Calculated properties

Pt (111) on Rb2Te (111); r2SCAN+rVV10 (remark: this method failed a lab check: work of separation); work per unit area to separate the interface into two free surfaces: 1.05 J/m2
RbF (100) on SnO2 (100); r2SCAN+rVV10; work per unit area to separate the interface into two free surfaces: 0.199 J/m2; closest atomic contact across the interface: 2.99 angstrom; interface dipole (ID): -0.530 eV